Simulation summary

At the GGA-PBEsol level, ScGe2 (space group Cmcm) shows a lowest zone-center optical phonon frequency (negative if imaginary) of 87.54 cm⁻¹.
According to MACE-MPA-0 (machine-learned potential), Nb₃AuN (space group Pm3̄m) has a lowest zone-center optical phonon frequency (negative if imaginary) of 99.29 cm⁻¹.
According to GGA-PBEsol, Al₂Tl₂SSe₃ (space group P3m1) has a lowest zone-center optical phonon frequency (negative if imaginary) of 31.43 cm⁻¹.
According to HSE06+D3, GeH₃Cl (space group Cmc2₁) (at 4 gigapascals) has a lowest zone-center optical phonon frequency (negative if imaginary) of 67.43 cm⁻¹.
According to HSE, Ba₂Pb₂As₂O (space group I4/mmm) has a lowest zone-center optical phonon frequency (negative if imaginary) of -133.7 cm⁻¹.
According to GGA-PBEsol, MgInGa₄O₈ (space group F4̄3m) has a lowest zone-center optical phonon frequency (negative if imaginary) of 124.4 cm⁻¹.
At the HSE level, TiZr₂Zn₃ (space group P4/mmm) shows a lowest zone-center optical phonon frequency (negative if imaginary) of 104.4 cm⁻¹.
At the HSE level, Ta2Si (space group I4/mcm) (+1.2% biaxial strain in the (110) plane) shows a lowest zone-center optical phonon frequency (negative if imaginary) of 92.19 cm⁻¹.